{"formula": "interstitial hydrogen in low-density amorphous InGaZnO4 (5.24 g/cm³)", "case": "mean over O sites whose first shell is 1 In + 2 Zn", "xc": "r2SCAN meta-GGA", "remark": "a learned potential made the glass; not checked against measurements", "energy relative to the average O site (charge +1) [eV]": -0.38}